Simulation summary

crystal, space group, method, remark, elastic constant C11 [GPa], elastic constant C12 [GPa], elastic constant C13 [GPa], elastic constant C33 [GPa], elastic constant C44 [GPa]
Pb4HgSTe4, R-3m, PBEsol, doubtful: the cell is unstable against strain in DFT, 58.85, 51.18, 39.92, 65.34, -16.05
RuGeSi, P-62m, PBEsol, doubtful: the cell is unstable against strain in DFT, 167.8, 195.6, 120.5, 190.5, 9.68
NbZrTa2Si2, I4mm, PET-OMAD-S (machine-learned potential), -, 195.7, 199.7, 102.5, 326.5, 76.12
MgRhSi, P-62m, PET-MAD-S 1.6 (machine-learned potential), -, 123.5, 152.6, 92.74, 195.4, 51.45